DFT results

r2SCAN+rVV10 gives the reaction Ag* + Cl* + DME(g) → Ag vacancy + AgCl(DME)(g) (DME = 1,2-dimethoxyethane) at a top Ag atom (originally bonded to 4 Cl) on AgCl (100) surface (simulation cell with a 1.81 nm² cross-section parallel to the surface) (remark: not checked against measurements; the whole slab distorted, so it may not be the real surface) an overall reaction energy, normalized per atom removed of 1.83 eV.

r2SCAN+rVV10 predicts that the reaction Hf* + 4 F* + 3 SiH4(g) → Hf vacancy + HfH3F(g) + 3 SiH3F(g) at a top Hf atom (originally bonded to 6 F) on amorphous-phase HfOF2 (simulation cell with a 1.39 nm² cross-section parallel to the surface) (remark: this method missed its lab check on which materials etch; one site of one small amorphous model) has an overall reaction energy, normalized per atom removed of 6.47 eV.

HSE06-D3(BJ)//r2SCAN+rVV10 gives the reaction Ga* + 3 HCl(g) + en(g) → Ga vacancy holding 3 H + GaCl3(en)(g) (en = ethylenediamine) at a top Ga atom (originally bonded to 3 O) on bare β-Ga2O3(010) (1.37 nm² cell) (remark: not checked against measurements; the surface is metastable, as it has a lower form) an overall reaction energy, normalized per atom removed of -5.61 eV.

RPBE//r2SCAN+rVV10 gives the reaction Sn* + 4 F* + 2 HCOOH(g) → Sn vacancy + SnF2(HCOO)2(g) + 2 HF(g) at a top Sn atom (originally bonded to 6 F) on SnF4(001) (1.65 nm² cell) (remark: r2SCAN+rVV10 missed its lab check on which materials etch) an overall reaction energy, normalized per atom removed of 1.36 eV.

ωB97M-V//r2SCAN+rVV10 gives the reaction Cu* + Cl* + H2O(g) → Cu vacancy + Cu(OH)(g) + HCl(g) at a top Cu atom (originally bonded to 3 Cl) on CuCl (110) surface (simulation cell with a 1.60 nm² cross-section parallel to the surface) (remark: r2SCAN+rVV10 missed its lab check on which materials etch; the whole slab distorted, so it may not be the real surface) an overall reaction energy, normalized per atom removed of 4.12 eV.

RPBE//r2SCAN+rVV10 gives the reaction Ni* + 2 F* + Zn(C2H5)2(g) → Ni vacancy + NiF(C2H5)(g) + ZnF(C2H5)(g) at a top Ni atom (originally bonded to 5 F) on NiF2 (110) surface (simulation cell with a 1.20 nm² cross-section parallel to the surface) (remark: r2SCAN+rVV10 missed its lab check on which materials etch; another spin state is close in energy) an overall reaction energy, normalized per atom removed of 2.30 eV.

HSE06-D3(BJ)//r2SCAN+rVV10 predicts that the reaction Ba* + 2 F* + Si(CH3)3(OCH3)(g) → Ba vacancy + BaF(OCH3)(g) + SiF(CH3)3(g) at a top Ba atom (originally bonded to 7 F) on BaF2 (111) surface (simulation cell with a 1.48 nm² cross-section parallel to the surface) (remark: r2SCAN+rVV10 missed its lab check on which materials etch) has an overall reaction energy, normalized per atom removed of 6.08 eV.

rev-vdW-DF2//r2SCAN+rVV10 predicts that the reaction Sc* + 3 F* + HI(g) → Sc vacancy + ScF2I(g) + HF(g) at a top Sc atom (originally bonded to 6 F) on ScF3(100) surface at a six-coordinate site (simulation cell with a 1.62 nm² cross-section parallel to the surface) (remark: r2SCAN+rVV10 missed its lab check on which materials etch; includes a rearrangement of the surface; the vacancy's form may be peculiar to r2SCAN+rVV10) has an overall reaction energy, normalized per atom removed of 4.59 eV.

HSE06-D3(BJ)//r2SCAN+rVV10 predicts that the reaction Zr* + 4 F* + 4 HNMe2(g) → Zr(NMe2)4(g) + 4 HF(g) at the added Zr atom (originally bonded to 6 F) on (100) surface of β-ZrF4 with one ZrF4 unit added (simulation cell with a 1.54 nm² cross-section parallel to the surface) (remark: r2SCAN+rVV10 missed its lab check on which materials etch) has an overall reaction energy, normalized per atom removed of 6.26 eV.

r2SCAN+rVV10 predicts that the reaction Zn* + 2 F* + 2 Hdmae(g) → Zn vacancy + Zn(dmae)2(g) + 2 HF(g) (dmae = 2-dimethylaminoethoxide) at a top Zn atom (originally bonded to 5 F) on ZnF2 (110) surface (simulation cell with a 1.65 nm² cross-section parallel to the surface) (remark: this method missed its lab check on which materials etch) has an overall reaction energy, normalized per atom removed of 3.59 eV.

HSE06-D3(BJ)//r2SCAN+rVV10 gives the reaction Mn* + 2 Cl* + CH3COOH(g) → Mn vacancy + MnCl(CH3COO)(g) + HCl(g) at a top Mn atom (originally bonded to 5 Cl) on MnCl2 (10-14) surface (simulation cell with a 1.58 nm² cross-section parallel to the surface) (remark: r2SCAN+rVV10 missed its lab check on which materials etch) an overall reaction energy, normalized per atom removed of 3.21 eV.

ωB97M-V//r2SCAN+rVV10 gives the reaction Zr* + 4 F* + 4 H2O(g) → Zr vacancy + Zr(OH)4(g) + 4 HF(g) at a top Zr atom (originally bonded to 6 F; already out on the surface, 6.4 Å from its lattice site) on fluorinated m-ZrO2(-111) with 18.0 F/nm² (rebuilt surface, 1.33 nm² simulation cell) (remark: r2SCAN+rVV10 missed its lab check on which materials etch; the surface has many rebuilt forms, and lower ones may exist; the surface is metastable, as it has a lower form) an overall reaction energy, normalized per atom removed of 4.77 eV.